We ran r2SCAN on the (20-21) facet of Al6Zr7Sc (P-6m2) and found that its surface energy is 1.90 J/m2.
When the (10-12) facet of GaAu2Mg (P6_3/mmc) is calculated with RPBE, the adsorption energy of Cl by RPBE is -1.25 eV.
We ran r²SCANh on β-MgMoO4 (C2/m) and found that its formation energy is -2.47 eV/atom. When it is measured, the formation enthalpy is -335.5 kcal/mol, or -2.425 eV/atom (298 K).
When Th3CN2 (P-3m1) is calculated with r2SCAN, the density is 11.29 g/cm³, the energy above competing phases is 1 meV/atom, the cohesive energy is 7.15 eV/atom and the states at Fermi level is 0.37 per eV per atom.
When Pt7Te (I4/mmm) is calculated with r²SCAN+rVV10, the bulk modulus is 104 GPa.
We ran r2SCAN on interstitial C in Ni20Sn3B6 (Fm-3m) (remark: in a cell of 29 atoms) and found that its binding energy of one added C atom is -2.71 eV and its volume that one added C atom takes up is 10.3 Å³.
When Hf8Te7 (I4mm) is calculated with r²SCAN+D4 (remark: the magnetic order is undecided), the net magnetic moment is 0.05 μB/atom.
When Ga2Ir2Lu3Dy5 (F-43m) is calculated with r2SCAN, the formation energy is -0.66 eV/atom.
When Ca33Mn4GeO38 (R3) is calculated with r²SCAN+U, the formation energy is -3.08 eV/atom.
When Bi3PtPd4Sb (P6_3/mmc) is calculated with r²SCAN+rVV10, the volume is 21.1 Å³/atom.
When Al32Na5Ge4 (P-4m2) is calculated with r²SCAN+rVV10, from the Fermi surface, the mean plasma frequency is 5.93 eV.
When Ir3PtPb4O14 (C2/m) is calculated with r2SCAN, the volume is 12.6 Å³/atom.